First-principles data

r2SCAN run on a-InGaZnO4, Ga atom (with a share of the trapped electrons; neighbours O at 1.87, 1.93, 1.97 and 2.28 Å; nearest metal Ga at 2.51 Å; 1.59 Å from the defect) at an O vacancy (charge 0; the missing O was bonded to 1 In and 2 Ga; nearest metals Ga at 1.6 Å, Ga at 1.8 Å, In at 2.3 Å, Zn at 2.9 Å and Zn at 3.0 Å) (remark: not checked against measurements; a learned potential made the glass; with the core hole its sign may differ) finished: initial-state Ga 1s binding-energy shift (relative to its element's mean in the defect-free film) = 0.05 eV, initial-state Ga 1s binding-energy shift (relative to the same atom without the defect) = 0.48 eV
r2SCAN run on Ga-Zn-O in the amorphous phase (Ga:Zn at. ratio 1:5), Ga atom (bonded to 4 O; 2.95 Å from the defect) at an O vacancy holding two H (charge 0; as two H on metals; the missing O was bonded to 2 Ga and 1 Zn; nearest metals Ga at 1.7 Å, Zn at 1.9 Å, Ga at 2.9 Å, Zn at 3.4 Å and Zn at 3.6 Å) (remark: not checked against measurements; a learned potential made the glass; includes a lasting rearrangement of the glass; with the core hole its sign may differ) finished: initial-state Ga 1s binding-energy shift (relative to its element's mean in the defect-free film) = -0.20 eV, initial-state Ga 1s binding-energy shift (relative to the same atom without the defect) = -0.23 eV
r2SCAN run on amorphous In-Ga-Zn-O (In:Ga:Zn = 1:3:2), Ga atom (bonded to 4 O; 3.61 Å from the defect) at interstitial H (charge +1; as a hydroxyl; nearest metals Ga at 2.3 Å, Zn at 2.4 Å, Ga at 3.3 Å, Zn at 3.3 Å and Zn at 3.4 Å) (remark: not checked against measurements; a learned potential made the glass; without the cell's charged background, about 0.2 eV higher per unit of positive charge; with the core hole its sign may differ) finished: initial-state Ga 1s binding-energy shift (relative to its element's mean in the defect-free film) = -0.04 eV, initial-state Ga 1s binding-energy shift (relative to the same atom without the defect) = 0.09 eV
r2SCAN run on amorphous Ga2O3, Ga atom (bonded to 5 O; 3.98 Å from the defect) at interstitial H (charge -1; as a hydroxyl; nearest metals Ga at 2.4 Å, Ga at 2.7 Å, Ga at 2.8 Å, Ga at 2.9 Å and Ga at 3.1 Å) (remark: not checked against measurements; a learned potential made the glass; metals trap two of the electrons, and in HSE06 such forms are almost never as stable as charge +1; without the cell's charged background, about 0.2 eV higher per unit of positive charge; with the core hole its sign may differ) finished: initial-state Ga 1s binding-energy shift (relative to its element's mean in the defect-free film) = 0.38 eV, initial-state Ga 1s binding-energy shift (relative to the same atom without the defect) = -0.04 eV
r2SCAN run on Ga-Zn-O in the amorphous phase (Ga:Zn at. ratio 5:1), Ga atom (bonded to 4 O; 2.36 Å from the defect) at interstitial H (charge +1; as a hydroxyl; nearest metals Ga at 2.4 Å, Ga at 2.6 Å, Ga at 2.6 Å, Ga at 2.8 Å and Ga at 3.4 Å) (remark: not checked against measurements; a learned potential made the glass; includes a lasting rearrangement of the glass; without the cell's charged background, about 0.2 eV higher per unit of positive charge; with the core hole its sign may differ) finished: initial-state Ga 1s binding-energy shift (relative to its element's mean in the defect-free film) = 0.25 eV, initial-state Ga 1s binding-energy shift (relative to the same atom without the defect) = 0.07 eV
r2SCAN run on In-Ga-O in the amorphous phase (In:Ga at. ratio 1:5), Ga atom (bonded to 4 O; 3.43 Å from the defect) at an O vacancy holding two H (charge 0; as two H on metals; the missing O was bonded to 3 Ga; nearest metals Ga at 2.0 Å, Ga at 2.0 Å, Ga at 2.5 Å, Ga at 3.2 Å and Ga at 3.6 Å) (remark: not checked against measurements; a learned potential made the glass; with the core hole its sign may differ) finished: initial-state Ga 1s binding-energy shift (relative to its element's mean in the defect-free film) = -0.14 eV, initial-state Ga 1s binding-energy shift (relative to the same atom without the defect) = -0.07 eV
r2SCAN run on amorphous In-Ga-Zn-O (In:Ga:Zn = 1:2:1), Ga atom (bonded to 4 O; to 5 O without the defect; 3.72 Å from the defect) at interstitial H (charge +1; as a hydroxyl; nearest metals Zn at 2.5 Å, Zn at 2.5 Å, Zn at 2.5 Å, Ga at 3.2 Å and Ga at 3.2 Å) (remark: not checked against measurements; a learned potential made the glass; without the cell's charged background, about 0.2 eV higher per unit of positive charge; with the core hole its sign may differ) finished: initial-state Ga 1s binding-energy shift (relative to its element's mean in the defect-free film) = 0.51 eV, initial-state Ga 1s binding-energy shift (relative to the same atom without the defect) = 0.04 eV
r2SCAN run on amorphous In-Ga-Zn-O (In:Ga:Zn = 1:1:2), Ga atom (bonded to 5 O; to 4 O without the defect; 2.71 Å from the defect) at interstitial H (charge -1; as a hydroxyl; nearest metals Zn at 2.5 Å, Zn at 2.5 Å, Zn at 2.6 Å, Ga at 2.7 Å and In at 2.8 Å) (remark: not checked against measurements; a learned potential made the glass; metals trap two of the electrons, and in HSE06 such forms are almost never as stable as charge +1; includes a lasting rearrangement of the glass; without the cell's charged background, about 0.2 eV higher per unit of positive charge; with the core hole its sign may differ) finished: initial-state Ga 1s binding-energy shift (relative to its element's mean in the defect-free film) = -0.12 eV, initial-state Ga 1s binding-energy shift (relative to the same atom without the defect) = -0.09 eV